formula  space group  method  result
SnZrBa$_{2}$O$_{6}$  #225  SevenNet-0 (machine-learned potential)  enthalpy of formation -2.78 eV per atom
Sc$_{2}$Lu$_{2}$Si$_{3}$  #187  PET-OMAD-S (machine-learned potential)  enthalpy of formation -0.34 eV per atom
Au$_{2}$Cs$_{2}$Br$_{5}$I  #42  PET-OMat-S (machine-learned potential)  enthalpy of formation -1.01 eV per atom
Sn$_{3}$Cd$_{3}$Cu$_{2}$O$_{8}$  #5  r²SCAN  effective mass of electrons 0.52 m0